1. ordered In0.75Ga0.25Se0.5S0.5 (#156): PBE+D3(BJ) formation enthalpy -0.56 eV per atom
2. Ga3B3As5N (P31m): PBEsol mean atomic volume 15.9 Å³/atom
3. PdNiSi2 (Pmm2), (110) surface, 4.6 Å film: r²SCAN surface energy 0.88 J/m2
4. Mg1 Pt1 Sc1 Si1 (#186), (10-10)-oriented surface, film thickness 3.7 Å: MACE-MPA-0 (machine-learned potential) surface energy 1.39 J/m2
5. Ge3 Nb5 (#140), bismuth replacing germanium (9-fold site), Bi doping level: 8.33%: rev-vdW-DF2 average DOS within approximately ±0.4 eV of the Fermi level 0.489 states/eV per atom
6. cubic double perovskite Ba2CaMoO6, (110)-oriented surface, film thickness 11.8 Å: r²SCAN electron affinity 2.74 eV
7. TiTaC (R3m), (11-20) surface, 4.6 Å film: PBE (remark: doubtful: it includes the strain energy of another functional's geometry) surface energy 3.28 J/m2
8. strontium hydride, film with its surfaces parallel to the (111) planes, ≈10 Å thick, H → Cl substitution at the outermost H sites: r²SCAN electron affinity 4.30 eV
9. Cd1 F1 Sb1 Sr1 (#129), (100)-oriented surface, film thickness 4.4 Å: HSE06@PBE electron affinity 3.00 eV
10. Hf2 N3 Ti1 (#71), (001)-oriented surface, film thickness 9.4 Å: rev-vdW-DF2 average DOS within approximately ±0.2 eV of the Fermi level 0.500 states/eV per atom
11. ordered Hf0.5Zr0.5Se2 (#11), (010)-oriented surface, film thickness 4.0 Å: PBE electron affinity 4.42 eV
12. SnSSe (Imma), (110) surface, 10.6 Å film: r²SCAN computed min. direct gap 0.853 eV